First-principles data

YSeCl (space group F-43m); SevenNet-0+D3(BJ) (machine-learned potential) (remark: without LO-TO splitting); top zone-centre optical mode: 184 cm-1